KCs$_2$SbF$_6$ [No. 225]
functional: LAK
median photon energy hν for optical transitions: 11.93 eV